DFT results

At the DFT (PBEsol) level, the tetragonal CaFe2Si2 (101) surface (I4/mmm) (10.8 Å thick layer) shows a net moment of 0.3 μB per atom.
According to r2SCAN meta-GGA, the orthorhombic FeO3Y (100) surface (11.1 Å thick layer) has a net moment of 0.8 μB per atom.